| Crystal | System | Functional | Remark | EFS − EIS [eV] |
|---|---|---|---|---|
| an O vacancy near the interface of SiO2 on the polar faces of Al0.25Ga0.75N | 5.9 Å into the amorphous SiO2 from interface 1, the metal face, (0001), of Al0.25Ga0.75N against SiO2, total charge 0, reaction: among the atoms of Si-Si + a free H atom, a step that forms Si-H | LC-ωPBE | one path at one site in one model; the start was held apart, and is no minimum; not checked against measurements | -3.35 |
| an As dangling bond (backed by two Ga and one Al) near the interface of Al2O3 on As-terminated GaAs(001) | 1.0 Å into the GaAs from interface 2, the lower As-terminated (001) face of GaAs against Al2O3, total charge 0, reaction: As-H + HF → As-F + H2 | HISS | one path at one site in one model; an end point may not be fully relaxed; the path dips below its end; not checked against measurements | -0.07 |